Simulation summary

At the DFT (r2SCAN) level, an O atom (bonded to 2 In, 1 Ga and 1 Zn at 1.93 to 2.33 Å) in low-density non-crystalline InGaZnO4 (mass density 5.24 g/cm³) (melt-quench model no. 7, without defects) (remark: such values missed their lab check; a learned potential made the glass; the sign means little, as η is near 1) shows a C_Q (e²qQ/h) of ¹⁷O of -2.40 MHz and a quadrupolar asymmetry of 0.90.